According to PBE0-D3(BJ)/SMD//B3LYP-D4, Zn-O bond cleavage in Zn(OH)(H$_2$O)$_2$-OZn(OH)(H$_2$O)$_2$ (a cluster model for In, Ga, Zn or Sn oxides such as IGZO or ITO) by aqueous HBr (with 3 extra waters treated explicitly, 1 mol L⁻¹ preassembled etchant, metal first coordinates the incoming group) (remark: this method missed its lab check; the metal has fewer neighbors than in many solids, so may react far more easily than its film; the metal may hold too few waters; ωB97M-V's barriers on metals are below measured ones; forms with a further bridge, which can be much lower, were left out) has a ΔG‡ at 25 °C (maximum rise in G from the reactants or any prior minimum) of 32.0 kJ mol⁻¹ and a decadic logarithm of the Eyring–Polanyi rate per bond in s⁻¹ at 25 °C with the pre-formed etchant complex at 1 mol dm⁻³ of 7.2.
At the DFT-r2SCAN level, F_C at the Si core of the 90° Shockley partial dislocation in SiC (F-43m) (Burgers vector 1/6⟨112⟩, line along ⟨110⟩, glide plane (111), core structure: glide set, with the double-period reconstruction, one defect per 12.3 Å of line) (remark: an electronic state is unsure) shows a shortest bond length of F at the dislocation core in the +1 charge state of 1.71 Å, a q_Löwdin(F) at the dislocation core, defect charge q = +1 of -0.43 e, a distance of the lowest-energy site from the dislocation core centre, charge state +1 of 0.8 Å and a percentage excess in Voronoi volume, in the pristine core, at its preferred site in charge state +1 of 2.5 %.
According to DFT-r2SCAN, a Cr dopant on an In site (CrIn) in InP (spin state with total moment 3 μB for defect charge 0 and 4 μB for defect charge -1) (remark: such values missed their lab check) has an emission FWHM at 0 K for hole capture in charge state -1 of 0.13 eV.
At the DFT-HSE06 level, Cl on O's site in alpha-Al2O3 (R-3c) (net spin 1 μB at charge 0 and 0 μB at charge -1) (remark: one charge is never the lowest (negative U); such values missed their lab check) shows a Franck–Condon energy E$_{FC}$ in final charge state 0, from the ground-state geometry of initial charge state -1 of 1.86 eV, a Huang–Rhys factor S for relaxation in charge state 0 from the geometry of charge state -1 of 31, an accepting-mode phonon energy ħΩ for charge state 0, along the 0/-1 configuration coordinate of 54 meV, an accepting-mode phonon energy ħΩ for charge state -1, along the 0/-1 configuration coordinate of 60 meV and an emission FWHM at 0 K for hole capture in charge state -1 of 0.84 eV.
At the RPBE//rev-vdW-DF2 level, the reaction 2 Ni(dmap)2(g) + SiH3CH3(g) → Ni2Si(s) + 2 Hdmap(g) + 2 CH3N(CH3)CH2C(CH3)O(g) + 3/2 H2(g) + CH3(g) (Hdmap: 1-dimethylamino-2-propanol, dmap: 1-dimethylamino-2-propoxide) (remark: this method missed its lab check, putting depositions too far uphill) shows an electronic energy change of the reaction, ΔE of -0.65 eV, a ΔG at 200 °C with each gas at 1 bar of -4.19 eV, a ΔG at 300 °C with each gas at 1 bar of -4.86 eV and a ΔG at 400 °C with each gas at 1 bar of -5.53 eV.
At the DD-r2SCAN level, a N dopant on an O site (NO) in cubic Sc$_2$O$_3$ (total magnetic moment 1 μB for q = +4 and 2 μB for q = +3, metastable configuration at q = +3) (remark: it has rearranged away from the named sites; one charge is never the lowest (negative U)) shows an offset ΔQ of the potential energy curve minima for charge states +4 and +3 of 2.23 amu^½ Å and a max. atomic displacement, +4/+3 of 0.17 Å.
According to r2SCAN+rVV10, the band of the O-H stretch of OH bonded to Zr (the 3rd highest in wavenumber of 3 such; one mode per cell) at the reacting site before the step Zr-O-H* + Hf(NMe2)4 → Zr-O-Hf(NMe2)3* + HNMe2 (earlier: ZrCl4 binds at O-H and loses Cl as HCl, then H2O replaces the grafted group's Cl with OH, releasing HCl (three times)) on SiO$_2$(101) (α-cristobalite, 4.9 single silanols/nm²) (simulation cell of 1.6 nm²) (remark: not checked against measurements) has a surface-normal component of the infrared intensity per cell of 17 km/mol.
According to PBE0-D3(BJ)//ωB97X-D3(BJ), the product complex of the gas-phase abstraction Pt(MeCp)(CH3)3 + F → Pt(MeCp)(CH2)(CH3)2 + HF (in the doublet electronic state) (remark: not checked against measurements) has a relative enthalpy at 298 K (vs. separated reactants) of -184.7 kJ mol⁻¹.
According to optB88-vdW on rev-vdW-DF2 geometries, an ordered monolayer of the sulfonic acid C8H18O3S (R-SO3H → RSO3* + H*, R = octyl, H* on a surface anion) on bare m-ZrO$_2$(001) surface (grafting density 2.48 molecules/nm², 2 per simulation cell) (remark: not checked against measurements; the surface may rebuild to a lower form; includes a rearrangement of the surface) has an energy change per molecule on reaction of the gas with the uncoated surface (negative if energy is released) of -3.70 eV.
According to DFT (LDA), planar-constrained hexagonal h-GaN with 8.33% of the cations replaced by Sr and 8.33% by Ge (fully relaxed Ga$_{40}$Sr$_4$Ge$_4$N$_{48}$ supercell, one special quasi-random structure) (remark: not checked against measurements) has a cell parameter a of 3.372 Å and a unit-cell dimension along the c axis of 4.617 Å.
At the HSE06 on r2SCAN geometries level, an O atom (bonded to 1 Ga and 2 Zn; 3.22 Å from the defect) at an O vacancy (charge +2; the missing O was bonded to 2 Ga and 1 Zn; nearest metals Zn at 1.5 Å, Ga at 2.1 Å, Ga at 2.9 Å, Zn at 3.1 Å and Ga at 3.3 Å) in amorphous Ga-Zn-O with Ga:Zn = 1:1 (remark: such values missed their lab check; a learned potential made the glass; includes a lasting rearrangement of the glass) shows an electric quadrupole coupling constant C_Q of the O-17 nucleus of 5.08 MHz.
At the DFT (LDA) level, anatase TiO2 with 1 B for Ti and 1 interstitial H in 8 formula units (lowest arrangement found, stress-free, space group P1, the ideal anatase cell's axes a ≤ b) (remark: the same calculation in r2SCAN+rVV10 missed its lab check; the cell is polar, so this may be a frozen ferroelectric's response) shows a fraction of the a-axis ionic permittivity due to the soft mode of 0.14 and a soft-mode share of the c-axis lattice permittivity of 0.18.
At the DFT-r2SCAN level, mode I cleavage on (110) in BaTiO$_3$ (P4mm) (tetragonal perovskite, cut dividing one atomic layer between the two sides, O outermost on both) (remark: in r2SCAN the structure is unstable, or nearly so, even before it's strained; this cut was chosen for its relaxed work, and a flat one may break fewer bonds) shows a surface broken bond density D$_b$ of 25.9 per nm².
According to a mean-field microkinetic model on rev-vdW-DF2 (worse than guessing on published processes), thermal ALD of IrSi on Si-terminated IrSi(011) (axes b < a < c) from Ir(C2H4)2Cp, then Si2Cl6, then H2 (doses: 10 Pa for 2 s then 100 Pa for 10 s then 100 Pa for 10 s, with 5 s purges) (remark: this model missed its lab check; growth from the precursor alone may be false; the model has no sink for the precursor's carbon, so any that stays limits growth; self-limited growth, off the film's composition, with solid C favoured) has a net growth per cycle (GPC) of Ir at 300 °C of 1.6 atoms/nm².
According to LAK on r2SCAN geometries, tungsten-doped GeO$_2$ in the rutile (P42/mnm) structure (W on 4.17% of Ge sites, 1.5×10²¹ W atoms per cm³) (neutral dopants in periodic images, cell of undoped host at r2SCAN, D$_{2h}$, no SOC) (remark: not checked against measurements; another form is close in energy, and other methods may prefer it) has a mean energy of the minority-spin W d level in the conduction band above the valence band edge of 4.91 eV, an E − E$_V$ at the bottom of the minority-spin W d conduction-band level of 4.36 eV, an E$_{top}$ of the minority-spin W d conduction-band level − E$_{VBM}$ of 5.55 eV, a minority-spin W d-level occupancy in the CB of 0.0 % and a fraction of the minority-spin W d conduction-band state localized on W of 65 %.
At the transition-state theory on rev-vdW-DF2//r2SCAN+rVV10 level, the reaction OH* + H* → H2O(g) (recombinative desorption) at an adatom and the nearest rest atom (N-H and Ga-OH) on otherwise H-covered GaN(0001)-2×2 with N adatoms (1.05 nm² cell) (remark: r2SCAN+rVV10 missed its lab check on barriers; the products lie above the transition state; the saddle may be that of another motion) shows a log₁₀ of the first-order rate constant for barrier crossing at 700 °C, in s⁻¹ of 0.3, a log₁₀ of the first-order rate constant for barrier crossing at 900 °C, in s⁻¹ of 2.4 and a log₁₀ of the first-order rate constant for barrier crossing at 1100 °C, in s⁻¹ of 4.0.
At the ωB97X-D3(BJ) level, the transition state of the gas-phase ligand exchange TiHI3 + SiH4 → TiH2I2 + SiH3I (singlet path) shows a forming Si–I bond length of 2.67 Å and a BO_Mayer(Si–I) of the forming bond of 0.66.
At the r2SCAN+rVV10//rev-vdW-DF2 level, Al(N(CH3)2)2(iPr-amd) adsorbed on Al/Cu-terminated θ-CuAl2(101) (iPr-amd: N,N'-diisopropylacetamidinate) (remark: the same calculation in rev-vdW-DF2 missed its lab check) shows a chemisorption or physisorption energy (negative if bound) of -2.27 eV and a formation energy ΔE$_f$ with respect to solid aluminum and gaseous CH$_4$, NH$_3$ and H$_2$ of 7.87 eV.
According to RPBE//r2SCAN+rVV10, the reaction H(surface) + 1/2 Br2(g) → Br(surface) + 1/2 H2(g) on diamond(100)-(2×1), with one H on each dimer atom, after replacing 4.0 H per nm² by Br (cell area 1.01 nm²) (remark: r2SCAN+rVV10 missed its lab check on metals) has a mean energy of reaction for building up this coverage from zero of 0.50 eV.
At the DFT-HSE06 level, Zn on the Ga site complexed with an O-site vacancy (ZnGa–VO) in InGaZnO$_4$ (P2/m) (Ga and Zn ordered in rows, charge 0, spin 1/2, on the O site with 2 Ga and 2 Zn at a mean 1.99 Å, about Cs symmetry, nucleus: Zn with 4 O at 1.97 to 2.12 Å, part of the defect, 3.35 Å from the atom with the most spin) (remark: this charge is never the stable one; the isotropic part lacks core polarization) shows a smallest-magnitude principal value of the ⁶⁷Zn hyperfine tensor of 53.8 MHz, a zinc-67 hyperfine interaction along the principal axis of intermediate coupling strength of 56.0 MHz and a ⁶⁷Zn A-tensor principal value (largest by magnitude) of 66.0 MHz.
According to DFT-HSE06, a N dopant on an O site complexed with a Zn dopant on a Ga site (NO–ZnGa) in β-Ga$_2$O$_3$ (charge +2, spin 1, on the Ga site with 4 O at a mean 1.84 Å and the O site with 3 Ga at a mean 1.91 Å, about C1 symmetry, nucleus: N with 1 O at 1.27 Å and 1 Zn at 2.20 Å, part of the defect and with the most spin) (remark: the ground state is unsure) has a PAW-sphere p spin population of the atom of 0.909 electrons.
At the LAK with a full core hole on r2SCAN geometries level, an O atom (neighbours Ga at 1.88 Å (which has 5 O), Ga at 1.97 Å (5 O), In at 2.14 Å (6 O), In at 2.26 Å (6 O)) in In-Ga-Zn oxide (amorphous, 2:3:1 metal atomic ratio) (quenched, defect-free, sample ID 3, 1 eV broadening applied, energy calibrant: measured ZnO peak) (remark: not checked against measurements; a learned potential made the glass) shows an O K-edge σ$_{abs}$ at peak 1 of 3 of 1.12 Mb, an oxygen K-edge photoabsorption cross section at peak 2 of 3 of 0.82 Mb and a σ$_{peak}$ (O K-edge XAS, peak 3 of 3) of 0.65 Mb.
According to DFT-r2SCAN, Ge at the fcc Rh Σ9 (221)[1-10] symmetric tilt GB (one solute per 0.87 nm² of GB, occupying the most loosely packed Rh site) (remark: this method missed its lab check) has an impurity segregation energy with respect to the substitutional position in bulk Rh (negative = attractive) of -0.28 eV.
At the DFT-r2SCAN level, interstitially incorporated P in amorphous NbN (relaxed from the largest voids, site-averaged) (remark: a learned potential made the glass) shows a Q$_B$(P) at the TS of the lowest-E$_a$ hop of -0.44 e, a volume of the Bader basin of P at the easiest hop's saddle of 17.5 Å³, a magnetic moment on P at the transition state for the lowest-energy-barrier hop of 0 Bohr magnetons and a closest-atom distance from P at the transition state of the lowest-barrier diffusion hop of 2.15 Å.
At the DFT-HSE06 level, interstitial-type O defect near the interface of an orthorhombic HfO$_2$(100) layer on non-crystalline SiO$_2$ (on the a-SiO$_2$ side, 4.8 Å from interface 1, bonds to Si: 2 at charge 0, 2 at charge -2) (remark: one site in one model; shallow levels aren't counted; the defect moves or rebonds away from this site; its depth differs with its charge) shows a q$_{stable}$ at E$_F$ = E$_{VBM}$ of orthorhombic HfO$_2$ of 0.00 e and a favored charge state at E$_F$ = E$_C$ of orthorhombic HfO$_2$ of -2 e.
According to rev-vdW-DF2, the reaction Al(CH3CH(CH2)CH3)(EtCp)* → Al(CH3CH(CH2)CH3)* + (EtCp)* on Al-terminated NiAl(100) (remark: this method puts whole depositions too far uphill; an adsorbate's ring lies on the surface, and has nearly left its metal) has a reaction energy relative to isolated adsorbed species, without coadsorbate interactions of -1.13 eV.
According to r2SCAN molecular dynamics, one impact of a neutral 50 eV Ar atom on NH$_2$/NH-bearing β-Si$_3$N$_4$(0001) (6.0 and 6.0 per nm² respectively) after 4.0 exchanges per nm² of NH$_2$ for F (normal incidence, aimed 0.1 Å from the highest Si atom, on a line passing 0.54 Å from H 0.8 Å above the top and 0.95 Å from N at the top, slab at 0 K, depth measured below the host's highest atom, negative above it) (remark: one trajectory, not a mean) has a ΔPE at 166.9 fs of 20.09 eV and a ΔPE at 328.8 fs of 13.62 eV.
At the ωB97M-V//ωB97X-D3(BJ) level, gaseous RhCp(CO)(thf)⁺ (cation of: carbonyl(cyclopentadienyl)(tetrahydrofuran)rhodium) shows a multiplicity of the most stable spin state of 2.
According to ωB97M-V//r2SCAN+rVV10, the reaction Zr* + 4 F* + 2 CH3CN(g) → ZrF4(CH3CN)2(g) at the added Zr atom (originally bonded to 6 F) on β-ZrF$_4$(100) with one extra ZrF$_4$ unit (cell area 1.54 nm²) (remark: not checked against measurements) has an overall reaction energy, normalised to the number of atoms removed of 0.76 eV.
According to DFT-PBEsol, polar orthorhombic (Pca21) Hf0.5Zr0.5O2 with Al on 3.12% of the cation sites and H on 1.56% of the anion sites (stress-free, one quasi-random Zr16Hf15AlO63H cell, uniform polarization reversal with the polar and spacer layers swapping roles) (remark: the same calculation in r2SCAN+rVV10 missed its lab check; another path to the same state is lower; real films switch at far lower fields) has an ideal coercive field from the steepest point of the switching energy profile, forward of 17.1 MV/cm and an intrinsic coercive field from the maximum slope of the switching path, backward of 14.6 MV/cm.
According to DFT-HSE06, an Al-site vacancy (VAl) in rhombohedral perovskite LaAlO$_3$ (spin state with total moment 1 μB for defect charge -2 and 0 μB for defect charge -3) (remark: one charge is never the lowest (negative U)) has a triple acceptor level (2-/3-) above E$_v$ of 0.86 eV and a triple acceptor level (2-/3-) below E$_c$ of 4.60 eV.
According to r2SCAN molecular dynamics, the recoil ejection of Ru from the surface of Ru(0001), with a quarter layer of O in hcp hollows (2×2) (Ru kicked along the outward surface normal with 9.66 eV, bonded by 10 Ru-Ru and 1 Ru-O bonds, 1.14 Å beneath the topmost atom, 1.01 nm² supercell, T = 0 K, single trajectory) has a normal component of the Ru kinetic energy after 13.82 fs of 8.09 eV, a normal component of the Ru kinetic energy after 25.67 fs of 6.80 eV, a normal component of the Ru kinetic energy after 41.13 fs of 5.58 eV, a normal component of the Ru kinetic energy after 58.47 fs of 4.14 eV, a normal component of the Ru kinetic energy after 76.47 fs of 2.99 eV and a normal component of the Ru kinetic energy after 97.47 fs of 2.04 eV.